indium antimonide-I (+1.2% uniaxial deformation along [001]) was studied in DFT-r2SCAN, where its crystallographic density D_x equals 5.551 g/cc, its mean nearest-neighbour distance equals 2.843 Å, its smallest first-neighbour distance of indium equals 2.843 Å, its longest In bond length in the first coordination shell equals 2.843 Å and its mean strain normal to the load axis equals -0.366 %. In the lab, unstrained InSb (cubic, F-43m) shows a density of 5.78 g/cm³.
Ti2ZrNi4Sb4 (I-42m) was studied in PET-OMat-S (machine-learned potential), where its E_f equals -0.6 eV per atom.
Ca2AsPS6 (R3) was studied in DFT (LDA), where its effective mass of electrons equals 0.95 m₀.
CaZnBr2 (R-3m) was studied in G0W0+BSE, where its E_B of the lowest-lying direct exciton equals 0.937 eV and its BSE refractive index at 589 nm equals 1.944.
Within PET-OMat-S (machine-learned potential), Ta2Ru2IrCo3 (C2/m) is found to have an E_f of -0.3 eV per atom.
NiCuAl2 (Fm-3m) was studied in DFT-r2SCAN, where its density of states within about 0.2 eV of the Fermi energy equals 0.220 states/eV per atom, its average Fermi velocity equals 10.56 10⁵ m/s, its intraband plasma frequency ω_p (isotropic average) equals 7.261 eV and its ρ × λ (directional average) equals 9.840 10⁻¹⁶ Ω m².
Within PET-MAD-S 1.6 (machine-learned potential), Cd5SSe3Te (R3m) is found to have a lowest ω_opt(Γ) (< 0 if imaginary) of 23.76 cm-1.
RuRhAl2 (Fm-3m) was studied in DFT-PBEsol, where its λ_ep equals 0.113 and its electronic mean free path at room temperature equals 39.76 nm.
ZnHfN2 (P3m1) (under uniaxial strain of +4.5% in the [0001] direction, other dimensions fixed) was studied in DFT-r2SCAN, where its mean nearest-neighbour distance equals 2.079 Å, its smallest first-neighbour distance of zinc equals 2.003 Å and its longest Zn bond length in the first coordination shell equals 2.182 Å.
Within SOGGA, KRbLaYTe4 (P2/m) is found to have a lowest ω_opt(Γ) (< 0 if imaginary) of 44.20 cm-1.
Within DFT-PBEsol, RuCu (P4/mmm) (constrained to the RuIr lattice) is found to have a mean nearest-neighbour distance of 2.680 Å and a ⟨d⟩ from the Cu site to its 12 NNs of 2.683 Å.
Within HSE12+SOC, W2MoAl (Ama2) is found to have a V/N of 15 A^3/atom.
ZrTa2W (P4/mmm) was studied in MS-PBEl, where its density of states within about 0.2 eV of the Fermi energy equals 1.267 states/eV per atom and its average Fermi velocity equals 4.128 10⁵ m/s.
Al3InAsBi3 (Pmm2) was studied in SevenNet-l3i5 (machine-learned potential), where its E_f equals 0.0 eV per atom.
Cs2RbGaF6 (C2/m) was studied in PET-MAD-S 1.6+D3(BJ) (machine-learned potential), where its bulk modulus equals 41 GPa.
Within HISS, B3AlP2Sb2 (P3m1) (remark: without LO-TO splitting) is found to have a top zone-centre optical mode of 737 cm-1.
Within PBEsol+D3(BJ), Ca2N2Se (C2/c) is found to have a density of states within about 0.4 eV of the Fermi energy of 0.500 states/eV per atom.
FrRuCl6 (R-3) was studied in DFT-PBEsol (remark: not the ground state), where its E_f equals -0.9 eV per atom.
Cd5ZnSSe5 (R3) was studied in r²SCAN0, where its V/N equals 27 A^3/atom.
Within DFT-r2SCAN, LaPbSbO6 (P312) is found to have a static ε_r of 15.
MoW3 (P2/m) (constrained to the TiW3 lattice) was studied in HSE03+SOC, where its density of states within about 0.2 eV of the Fermi energy equals 0.359 states/eV per atom and its average Fermi velocity equals 7.921 10⁵ m/s.
Within DFT-PBEsol, rutile-type ruthenium dioxide ([110]–[001] shear strain: +5.4%) is found to have a bulk resistivity at room temperature of 40 micro-ohm cm. Experimentally, unstrained RuO2 (P42/mnm) has a resistivity of 50 μΩ cm (approximate value).
Within PBE0, Li2SrCaAs2 (P-3m1) is found to have a calculated smallest direct gap of 2.700 eV.
BaSiF6 (Fm-3m) was studied in DFT-r2SCAN, where its calculated smallest direct gap equals 7.771 eV.